DFT results

crystal & space group & case & theory & remark & substitution energy E$_{sub}$ [eV] \\
\hline
Hf3TaAl2C2 & P3m1 & Zr substituting for Hf (site 2 of 3), 1 in 12 & MS-PBEl & doubtful: it includes the strain energy of another functional's geometry & 0.1 \\
RuAl$_{6}$ intermetallic & #63 & Pd$_{Al}$ (site 3 of 3), site fraction 1/24 & vdW-DF-C09 & doubtful: it includes the strain energy of another functional's geometry & -0.9 \\
La$_{9}$Al$_{3}$N$_{2}$ (lanthanum aluminum nitride) & #164 & Ga$_{Al}$ (site 2 of 2), site fraction 1/6 & rev-vdW-DF2 & doubtful: it includes the strain energy of another functional's geometry & -0.2 \\
SrY2F8 & P4/mmm & O substituting for F, 1 in 24 & DFT (r2SCAN) & - & 4.0 \\
B$_{6}$PAs$_{3}$Sb$_{2}$ & #156 & Si$_{As}$ (site 1 of 3), site fraction 1/12 & hybrid DFT (HSE06) & - & 0.9 \\
Pd$_{3}$Ni intermetallic & #139 & Co$_{Ni}$, site fraction 1/8 & DFT (PBEsol) & - & 0.0 \\
discandium carbide & #164 & W$_{Sc}$, site fraction 1/18 & hybrid DFT (HSE06) & - & 1.5 \\
Ti$_{2}$ZrMoSe$_{8}$ (titanium zirconium molybdenum selenide) & - & Sb$_{Se}$ (next to 1 Mo and 2 Ti) in a sheet, site fraction 1/16 & hybrid DFT (HSE06) & doubtful: it includes the strain energy of another functional's geometry & 1.6 \\